Computed values

| formula | space group | case | functional | remark | result |
|---|---|---|---|---|---|
| YScTa2O8 | P2 | -0.8% uniaxial strain along [010] | MACE-MPA-0 (machine-learned potential) | - | V/N 13 A^3/atom |
| monoclinic HfS8Ti2Zr | P2/m, monoclinic | - | r²SCAN+D3(BJ) | - | V/N 21 A^3/atom |
| triclinic Se7Te2 | P1, triclinic | under 2 GPa pressure | DFT-PBEsol | - | V/N 24 A^3/atom |
| tetragonal GeHfO8Si2 | I-4m2, tetragonal | - | DFT-PBEsol | - | average electron effective mass 0.37 m_0 |
| beta-tin silicon | I41/amd, tetragonal | +4.5% [110] uniaxial strain, lateral dimensions fixed | GFN1-xTB (tight binding) | - | density of states within about 0.2 eV of the Fermi energy 0.555 states/eV per atom; avg. Fermi velocity v_F 8.033 10⁵ m/s; E_strain 23.18 meV atom⁻¹; longitudinal stress in uniaxial tension (+) or compression (−) 9.360 GPa |
| rhombohedral Co2Ni4Pd | R-3m, rhombohedral | -1.2% (0001) biaxial strain | DFT-PBE | - | strain component in the direction normal to (0001) 0.735 % |
| L12 AgCu3 | - | - | AM05 | - | bulk modulus B_0 159 GPa |
| cubic Co7Ge6Nb4 | Im-3m, cubic | - | SevenNet-0 (machine-learned potential) | - | V/N 13 A^3/atom |
| HgZn3S4 | P3m1 | -0.75% biaxial strain in the (0001) plane | DFT-PBE | doubtful | static dielectric constant ε_0 12 |
| PtSSe | P3m1 | - | PBE+D3(BJ) | - | heat of formation -0.4 eV atom⁻¹ |
| HfS2Se2V | - | sheet | DFT-PBE | - | DOS spin polarization near E_F 83.68 % |
| molybdenum ditelluride (MoTe2) | - | sheet | HSE03 | - | calculated bandgap 1.5 eV |